Within LDA, Cd2SnGeO6 (R3) (remark: doubtful) is found to have a mh* (harmonic average over directions) of 2.561 mₑ. Within r2SCAN, K2TaNbO6 (P4/mmm) is found to have a lowest zone-center optical phonon frequency (negative if imaginary) of -189.1 cm⁻¹. Si₄C₃Ge (#156) was studied in LDA, where its near-Fermi-level density of states (DOS, window half-width ≈ 0.2 eV) equals 0.227 states/eV per atom. Within PBE, Na₂MnZnAs₂ (#115) (keeping the Na₂MnZnSb₂ lattice) (remark: doubtful: the gap is so narrow that the bands may be crossed or inverted) is found to have a computed E_gap of 0.1 eV.